First-principles data

Calculations on In4Ga2N3As3 (space group P3m1) with r²SCAN+D4 yield a density of electronic states g(E) within roughly 0.4 eV on either side of the Fermi level of 0.117 states/eV per atom. With DFT (PBEsol), we obtain for Sr3SSe2 (11-20) (space group P-3m1) (4.3 Å thick film) an IP of 4.62 eV.